tetragonal CHf2N4Ti3 (space group I4mm), (110) surface plane, 8.7 Å thick layer / DFT-PBEsol / specific surface energy 1.53 J/m2
cubic PdRuV6 (space group Pm-3), neutral palladium monovacancy, 32-atom host supercell / MS-PBEl / N(E) within ~0.4 eV of EF 1.006 states/eV per atom
hexagonal CFKMnO3 (space group P-6c2), neutral oxygen monovacancy, 42-atom host supercell, chemical potentials taken from the elemental phases / DFT-HSE06 (remark: not the ground state; doubtful: it includes the strain energy of another functional's geometry) / E_f 4.49 eV
tsumoite (bismuth monotelluride) / r2SCAN+D3(BJ) / a-axis length 4.429 angstrom / lattice constant c 24.50 angstrom [experiment: a = 6.47 Å (298 K)]